First-principles data

At the SevenNet-l3i5 (machine-learned potential) level, trigonal GePb2S3 (P-3m1, trigonal) shows an arithmetic mean of the Voigt and Reuss shear moduli of 29.54 GPa, an E_VRH of 75.75 GPa, a C11 of 95.10 GPa, a C12 of 33.71 GPa, a C13 of 45.57 GPa and a C33 of 82.10 GPa.